Q: What does LDA give for the (110) facet of CaBi2 [Cmcm] (9.1 Å thick film) (remark: doubtful: it includes the strain energy of another functional's geometry)?
A: The surface energy is 0.67 J/m2.

Q: What does EAM (force field) give for the (100) surface of PdNi4 [C2/m] (10.8 Å film)?
A: The surface energy is 1.81 J/m2.

Q: What does PBEsol give for the (100) facet of BaSrZr2O6 [I-42m] (8.7 Å thick film)?
A: The surface energy is 1.20 J/m2.

Task: estimate the PBE+D3(BJ) result for the (010) facet of Ba3Zn2As4 [C2/m] (4.5 Å thick film) (remark: doubtful: it includes the strain energy of another functional's geometry).
Answer: surface energy 0.78 J/m2

Task: estimate the PBE result for the (11-20) facet of Ni3N [P6_322] (11.5 Å thick film).
Answer: surface energy 1.75 J/m2

Q: What does r2SCAN give for the (100) facet of IrPtGeSi [Pmn2_1] (10.8 Å thick film)?
A: The surface energy is 1.81 J/m2.

Q: What does PBEsol give for the (100) surface of PtPdGe2 [Pmn21] (5.5 Å film)?
A: The surface energy is 1.38 J/m2.

Task: estimate the PBEsol result for the (010) facet of FeB-type YNi [Pnma] (8.2 Å thick film).
Answer: surface energy 1.45 J/m2

Task: estimate the PET-OMAD-S (machine-learned potential) result for the (11-20) facet of MgZnSe2 [R3m] (10.2 Å thick film).
Answer: surface energy 0.42 J/m2

Task: estimate the PBEsol result for the (11-20) facet of CuPt-ordered Ga2PAs (5.9 Å thick film).
Answer: surface energy 0.81 J/m2

Task: estimate the PBE result for the (11-20) facet of BaHgO2 [R-3m] (8.4 Å thick film).
Answer: surface energy 0.34 J/m2

Task: estimate the r2SCAN result for the (10-10) facet of Sc2InN3 [P-3m1] (14.0 Å thick film).
Answer: surface energy 3.05 J/m2